Formula	System	Theory	Ge–Sb distance to the 4 nearest Sb neighbors [Å]
gallium antimonide	germanium at the gallium position, charge +1	PBEsol	2.68